Calculated properties

hybrid DFT (HSE06) predicts that ZrTi₃O₈ (zirconium titanium oxide) (space group No. 13) has an atomic volume of 12.0 A^3/atom.
TASK predicts that SiP (space group P-3c1) has a computed E_g^dir − E_g (TASK) of 0.19 eV.
DFT (r2SCAN) gives K₄NaLiP₁₈ (potassium sodium lithium phosphide) (space group No. 1) a heat of formation of -0.40 eV/atom.
a switching path (energies and Berry phases in r2SCAN+U) gives WMoO₆ (tungsten molybdenum oxide) (space group No. 146) an ideal polarisation reversal field of 11.2 MV/cm.
DFT (r2SCAN) gives Mg2ZnS3 (space group Cmc21) a hydrostatic piezoelectric coefficient d_h of 0.3 pC/N, a minimum principal piezoelectric strain coefficient for a field along the polar axis of -4.0 pC/N, a largest shear piezoelectric strain constant of 10.9 pC/N, a maximum thickness-shear electromechanical coupling coefficient k² of 5.1 % and a piezoelectric sensing figure of merit of a clamped film of 6.6 GV/m.
DFT (r2SCAN) gives the (11-20) surface of YInO3 (space group P63cm) an ionization potential (IP) of 5.95 eV.
Boltzmann equation in PET-MAD, on a structure that the potential relaxed and DFT didn't predicts that Be₃Sc₂Th₃O₁₂ (beryllium scandium thorium oxide) (space group No. 230) (temperature: 300) has a mean phonon thermal conductivity κ_ph at 300 K from the Peierls-Boltzmann equation with a learned interatomic potential of 7.59 W/(m·K), a maximum directional lattice thermal conductivity κ_lat at T = 300 K (BTE with MLIP force constants) of 7.59 W/(m·K), a lattice thermal conductivity along the least conductive direction at 300 K (BTE, machine-learned potential) of 7.59 W/(m·K), a highest-to-lowest directional ratio of lattice thermal conductivity κ_l at 300 K obtained by solving the BTE with a machine learning potential (MLP) of 1.00, a Tr(κ_L)/3 of the isotope-pure crystal at 300 K from the phonon Boltzmann equation with an ML interatomic potential of 7.60 W/(m·K) and an avg. phonon linewidth/frequency (300 K, BTE, ML potential) of 1.64 %.
DFT (r2SCAN) gives Al₂SnO₅ (aluminum tin oxide) (space group No. 10) (temperature: 300, grain: 1) a highest principal lattice thermal conductivity (LTC) at 300 K from an r2SCAN phonon BTE calculation of 40.38 W/(m·K), a directionally averaged lattice thermal conductivity κ_l at 300 K for a monoisotopic composition (Peierls–Boltzmann equation, r2SCAN) of 26.03 W/(m·K), a four-phonon contribution to the total scattering rate of heat-carrying phonons at 300 K (BTE, r2SCAN) of 14.0 %, a κ-weighted median phonon MFP (r2SCAN, BTE, 300 K) of 71.6 nm, a κ_lat along the a axis at 300 K from the phonon Boltzmann equation in r2SCAN of 20.59 W/(m·K) and a lattice contribution to the thermal conductivity along b at 300 K (Boltzmann transport, r2SCAN meta-GGA) of 40.38 W/(m·K).
r2SCAN+DMFT at 600 K with a fixed double counting, paramagnetic, with an assumed rate for phonons gives Co2P (space group Pnma) (remark: with mostly assumed scattering) a dc resistivity ρ at T = 600 K (DMFT) of 116 μΩ cm and a S (DMFT, 600 K) of -37 μV K⁻¹.
DFT (r2SCAN) predicts that a (103)-oriented surface of CaPt₂Si₂ (calcium platinum silicide) (space group No. 139) has a γ_surf of 1.03 J m⁻².
r2SCAN+rVV10 gives aluminum orthophosphate (space group No. 4) a calculated density of 2.31 g/cm³, an energy above the convex hull of competing phases of 23 meV/atom and a cohesive energy per atom of 5.97 eV/atom. In experiments on AlPO4 (berlinite, P3121), the density is 2.56 g/cm³.
DFT (r2SCAN) gives Zr2SnGeTe2 (space group P4/nmm) a bulk elastic modulus of 91 GPa.
DFT-PBEsol predicts that chalcopyrite MgSnAs2 (space group I-42d) (carriers: holes, per-atom: 0.05) has a superconducting transition temperature at a doping of 0.05 holes per atom of 0.0 K, a superconducting T_c from an anisotropic calculation at a hole concentration of 0.05 per atom of 0.0 K, an electron-phonon coupling strength at a hole concentration of 0.05 per atom of 0.32 and a logarithmic average phonon frequency ω_log at 0.05 holes per atom of 9.3 meV.
r2SCAN, from the optical spectrum gives intermetallic MgRhIn₂ (space group No. 225) a plasma frequency ω_p of the free electrons of 6.04 eV.
hybrid DFT (HSE06) gives TlSc₃Te₅ (thallium scandium telluride) (space group No. 12) a magnetic moment of 0.00 Bohr magnetons per atom.
r2SCAN+U gives K2MnF6 (space group P63mc) a heat of formation of -2.94 eV/atom.